Within r2SCAN, CsSr2Ni2Ir4Ge2Si2As2 [I4/mmm, #139] is found to have a theoretical VBM–CBM gap of 0.00 eV. LaSc(BO3)2 [P-1, #2] was studied in HSE06, where its theoretical VBM–CBM gap equals 6.74 eV. Within HSE06, Tl2UCl5 [Pnma] is found to have a theoretical VBM–CBM gap of 2.50 eV. Within HSE06, Ca3AuV12O32 [P1] is found to have a theoretical VBM–CBM gap of 1.82 eV. NbReO6 [P-421m] was studied in HSE06, where its theoretical VBM–CBM gap equals 3.35 eV. Sb3AsS6 [Pmc21, #26] was studied in HSE06, where its theoretical VBM–CBM gap equals 1.44 eV. Within HSE06, Ca5MgSnO8 [Immm, #71] is found to have a theoretical VBM–CBM gap of 4.96 eV. HgCrO4 [Pmn21, #31] was studied in r2SCAN+U, where its theoretical VBM–CBM gap equals 2.42 eV. CsSi3P3 [C2/m, #12] was studied in HSE06, where its theoretical VBM–CBM gap equals 0.92 eV. Within HSE06, ScInTe2 [R-3m, #166] is found to have a theoretical VBM–CBM gap of 0.00 eV. Within DD-r2SCANH with spin-orbit coupling, rhombohedral LaAlO3 [R-3c, #167] is found to have a theoretical VBM–CBM gap of 6.25 eV. In experiments on it, the band gap is 5.6 eV (perovskite). Within r2SCAN, Nb3Cu2Tl2 [I4/mmm] is found to have a theoretical VBM–CBM gap of 0.00 eV.